Calculated properties

Crystal; Space group; Case; Method; Remark; Result
amorphous In-Zn-O with In:Zn = 1:3; -; "O atom (of a hydroxyl; neighbours Zn at 1.97 Å (which has 5 O), In at 2.10 Å (6 O); H at 1.011 Å; 1.01 Å from the defect) at interstitial H (charge +1; as a hydroxyl; nearest metals Zn at 2.3 Å, In at 2.5 Å, Zn at 2.7 Å, Zn at 2.7 Å and Zn at 2.8 Å), 1 eV broadening, energies calibrated against the measured ZnO peak"; r2SCAN with a full core hole; "such values missed their lab check; a learned potential made the glass; includes a lasting rearrangement of the glass"; "photon energy at which the O K-edge absorption cross section first reaches 0.25 Mb 533.01 eV; spectral centroid Ec of the oxygen K-edge absorption in the range 528 to 548 eV 539.53 eV; energy of the sole O K-edge XANES peak 539.3 eV"
an extra Ir atom in hydrogenated amorphous silicon carbonitride (SiCN:H) with 39% H; -; charge +1, mean over cells; r2SCAN+rVV10 on r2SCAN geometries; "not checked against measurements; the glass is a bond-switching model; a lower path may be missing"; diffusion barrier for 10 Å of travel starting at the global-minimum site 4.12 eV
amorphous In-Zn oxide (In:Zn = 5:1); -; "O atom (neighbours In at 2.08 Å (which has 4 O), In at 2.12 Å (6 O), Zn at 2.24 Å (5 O), In at 2.25 Å (6 O); 2.97 Å from the defect) at an O vacancy (charge +1; the missing O was bonded to 3 In; nearest metals In at 1.8 Å, In at 2.0 Å, In at 2.2 Å, In at 3.6 Å and In at 3.6 Å)"; r²SCAN; "a learned potential made the glass; this form is never the stable one in HSE06"; "l = 0 component of the spin population in the atom's PAW augmentation sphere 0.003 electrons; p-electron spin moment of the atom within its PAW sphere 0.058 electrons"
atomic Cl adsorbed on dried amorphous SiO2, with strained, exposed Si and 1.4 free OH per nm²; -; 0.69/nm² coverage; RPBE-D3//r2SCAN+rVV10; "the same calculation in r2SCAN+rVV10 missed its lab check; one small patch, and a learned potential made the glass; the surface is metastable, as it has a lower form"; "adsorption energy (negative if bound) -1.11 eV; adsorption energy per half Cl2 molecule consumed, free Cl2 as reference 0.19 eV"
Ruddlesden-Popper Ba3Sn2O7; -; stress-free, space group I4/mmm; PBEsol; not checked against measurements; "lowest zone-center optical phonon frequency of the 24-atom cell without LO-TO splitting 56 cm^-1; max. optical phonon freq. at Γ (24-atom cell, no NAC) 719 cm^-1"
amorphous InGaZnO4 of low density (5.53 g/cm³); -; O atom (neighbours Ga at 1.84 Å (which has 4 O), Zn at 1.92 Å (4 O), In at 2.07 Å (5 O)), defect-free, quenched sample 8; LAK ΔSCF on r2SCAN geometries; "not checked against measurements; a learned potential made the glass"; O 1s core-level shift (CLS) from the mean O binding energy in the pristine film 0.52 eV
amorphous InGaZnO_x (In/Ga/Zn molar ratio 1/3/2); -; "H atom (of a hydroxyl; nearest O at 1.013 and 1.62 Å; its O has Ga at 1.97 Å (which has 4 O), Zn at 2.00 Å (4 O), Zn at 2.08 Å (4 O)) at interstitial H (charge +1; as a hydroxyl; nearest metals Ga at 2.5 Å, Zn at 2.6 Å, Zn at 2.6 Å, Zn at 2.7 Å and Zn at 2.7 Å)"; r²SCAN; "such values missed their lab check, which had only other elements; a learned potential made the glass"; "²H QCC (C_Q) 0.163 MHz; electric field gradient asymmetry parameter 0.04"
amorphous InGaZnO_x (In/Ga/Zn molar ratio 5/1/6); -; "O atom (bonded to 2 In and 2 Zn; 3.31 Å from the defect) at interstitial H (charge +1; as a hydroxyl; nearest metals In at 2.5 Å, In at 2.7 Å, In at 2.7 Å, Zn at 2.8 Å and Zn at 3.0 Å)"; HSE06 on r2SCAN geometries; "such values missed their lab check; a learned potential made the glass; the sign means little, as η is near 1"; ¹⁷O C_Q 2.02 MHz
hydroxylated monoclinic HfO2(-111) surface (2.3 terminal OH/nm², 2.3 bridging OH/nm²); -; "C atom (in C10H24MoN3; bonded to N and 3 C; C-N 1.49 Å, C-C 1.53 to 1.54 Å) of the adsorbed product of the step O-H* + Mo(NtBu)2(NMe2)2 → O-Mo(NtBu)2(NMe2)* + HNMe2, adsorption density 0.76 nm⁻²"; HSE06 ΔSCF on r2SCAN+rVV10 geometries; "its lab check passed, but had no case like this; the product may have lower forms"; C 1s BE (vs. E_vac of the adsorbate-free surface, one-point calibration to experiment) 290.76 eV
zinc-blende GaP; F-43m; interstitial H, charge +1; HSE06; rough, as an atom is too loosely held to be harmonic; "smallest eigenvalue of the on-site force-constant matrix of H 0.5 eV/Å²; middle eigenvalue of the on-site force-constant matrix of H 0.5 eV/Å²; largest eigenvalue of the on-site force-constant matrix of H 21.4 eV/Å²"
CO(ad) → C(ad) + O(ad) on Ru(10-15) (CO precoverage: 8.9 nm⁻²); -; simulation cell of 1.35 nm² in the surface plane; optB88-vdW//rev-vdW-DF2; "not checked against measurements; the layer rearranges into a higher form than its reference, and a lower one may exist; the search may have missed a lower arrangement of the layer"; energy change of the surface reaction, each species adsorbed on its own 0.14 eV
reaction Ni(iPr-amd)2* → Ni(CH3CH(CH2)NC(CH3)NCH(CH3)CH3)(iPr-amd)* + H* on Al/Ni-terminated NiAl(110) precovered with 12.2 Al per nm²; -; 1.64 nm² cell, iPr-amd: N,N'-diisopropylacetamidinate; RPBE//rev-vdW-DF2; "the surface itself rearranges; the clean surface was searched harder than the layer; it binds differently on the clean surface"; transition-state destabilization relative to the clean surface, both energies referenced to the gas (positive = less stable) -1.49 eV
CN* → C* + N* on Al/Ir-terminated IrAl(110); -; -; RPBE//rev-vdW-DF2; not checked against measurements; energy change of the surface reaction, each species adsorbed on its own 1.66 eV
hydroxylated rutile SnO2 (110) surface with terminal and bridging OH densities of 4.7 and 4.7 nm⁻² respectively; -; "reaction O-Sn(NMe2)3* → O-SnH(NMe2)2* + MeN=CH2 (β-hydride elimination; following O-H* + Sn(NMe2)4 → O-Sn(NMe2)3* + HNMe2; the grafted Sn is bonded to one O and one OH of the surface), 1.29 nm² slab cell"; r2SCAN+rVV10; "other bonds change too; sensitive to the slab's thickness"; "net charge of the reacting Sn atom from Bader analysis of the transition state 2.25 e; net charge of the reacting N atom from Bader analysis of the transition state -1.26 e; net charge of the reacting C atom from Bader analysis of the transition state 0.57 e; net charge of the reacting H atom from Bader analysis of the transition state -0.26 e"
dissociative ionization of gaseous ScH2(OH) by electron impact to give ScH2 + OH⁺ + 2 e⁻; -; -; CCSD(T)//ωB97X-D3(BJ); not checked against measurements; thermochemical threshold at 0 K 18.78 eV
2H-tungsten(IV) selenide; -; Li replacing W (LiW); DD-RSH-CAM; a lower state may be missing; "zero-phonon energy for hole capture at a centre of charge -2 0.95 eV; relaxation energy E_rel (hole capture, initial charge -2) 0.09 eV; average phonon energy for hole capture in charge state -2 18 meV; lower-bound Huang-Rhys factor for capture of a hole by the defect with charge -2 5.2; classical nonradiative hole-trapping barrier (defect charge -2 before capture) 1.99 eV; free-to-bound emission peak (radiative hole capture, initial q = -2) 0.86 eV"